First-principles data

[DFT-r2SCAN] AuIr2Ti2 (space group #127), Pt incorporated on the Ir sublattice, 1/12 substitution: substitution energy = -0.36 eV
[DFT-HSE06] double perovskite barium ytterbium niobate, S incorporated on the O sublattice, 1/18 substitution (remark: doubtful: it includes the strain energy of another functional's geometry): substitution energy = 3.64 eV
[PET-MAD-S 1.6 (machine-learned potential)] La2Rh3Ge (space group R-3m), In substituting for Ge, 1 in 4: substitution energy = 0.74 eV
[DFT-HSE06] Sn4AuCo2 (space group #166), Cu incorporated on the Co sublattice, 1/8 substitution (remark: doubtful: it includes the strain energy of another functional's geometry): substitution energy = -0.55 eV
[DFT-r2SCAN] AlSc2YO6 (space group #146), Si incorporated on the Al sublattice, 1/4 substitution: substitution energy = 3.71 eV
[MACE-MPA-0 (machine-learned potential)] CrMg2SrN4 (space group #31), S incorporated on the N sublattice (site 1 of 3), 1/16 substitution: substitution energy = -0.38 eV
[PET-OMat-S (machine-learned potential)] In3Se4 (space group #166), Mg incorporated on the In sublattice (3-fold site), 1/12 substitution (remark: doubtful: it includes the strain energy of another functional's geometry): substitution energy = -1.18 eV
[OFR2] RuNb2Ta2 (space group #139), Hf incorporated on the Ta sublattice, 1/10 substitution (remark: doubtful: it includes the strain energy of another functional's geometry): substitution energy = -0.24 eV
[DFT-PBEsol] strontium hafnium oxide (SrHfO3) (space group #62), Mg incorporated on the Hf sublattice, 1/8 substitution: substitution energy = 7.78 eV
[MACE-MPA-0 (machine-learned potential)] Sn8Pb2Se5Te5 (space group #1), Sb incorporated on the Te sublattice (site 2 of 5), 1/10 substitution: substitution energy = 0.74 eV
[DFT-r2SCAN] H-phase AlTi2N, Sb incorporated on the Ti sublattice, 1/16 substitution: substitution energy = 4.73 eV
[DFT-PBEsol] SnPb4S3Se2 (space group #44), Bi incorporated on the Pb sublattice (site 4 of 4), 1/12 substitution: substitution energy = 0.70 eV
[rev-vdW-DF2] Al2Co (space group #123), Si incorporated on the Al sublattice, 1/16 substitution (remark: doubtful: it includes the strain energy of another functional's geometry): substitution energy = 0.27 eV
[MACE-MPA-0 (machine-learned potential)] lutetium disilicate (Lu2Si2O7) (space group #11), P incorporated on the O sublattice (site 5 of 5), 1/28 substitution: substitution energy = 7.77 eV
[BEEF-vdW] Zn3Cd3S2Se4 (space group #8), Hg incorporated on the Zn sublattice (site 2 of 3), 1/9 substitution (remark: doubtful: it includes the strain energy of another functional's geometry): substitution energy = 1.41 eV
[DFT-r2SCAN] Zn7Nb6 (space group #166), W incorporated on the Nb sublattice (15-fold site), 1/24 substitution: substitution energy = 0.69 eV
[r2SCAN-L] ZnGa2SSe3 (space group P1), Au substituting for Zn, 1 in 5 (remark: doubtful: it includes the strain energy of another functional's geometry): substitution energy = 2.46 eV
[DFT-PBEsol] Pd9V2Y (space group #123), Ag incorporated on the Pd sublattice (site 2 of 4), 1/18 substitution: substitution energy = 0.76 eV
[DFT-PBEsol] Zn7CuSr2 (space group #21), Ni incorporated on the Zn sublattice (site 4 of 5), 1/21 substitution: substitution energy = 0.19 eV
[DFT-r2SCAN] Cu2Au7 (space group #189), Hg incorporated on the Au sublattice (12-fold site), 1/21 substitution: substitution energy = 0.16 eV
[r2SCAN+rVV10+SOC] zirconium disilicide (ZrSi2) (space group #15), Pb incorporated on the Si sublattice (next to 4 Si and 4 Zr), 1/20 substitution (remark: doubtful: it includes the strain energy of another functional's geometry): substitution energy = 1.40 eV
[DFT-r2SCAN] Au2Cu13 (space group P-1), Pd substituting for Au, 1 in 4: substitution energy = -0.32 eV
[rVV10] TcNa2I6 (space group #148), Br incorporated on the I sublattice, 1/24 substitution: substitution energy = -0.34 eV
[DFT-HSE06] 4H-germanium, Pd on a lattice site (site 2 of 2), 1/32 substitution (remark: doubtful: it includes the strain energy of another functional's geometry): substitution energy = 0.76 eV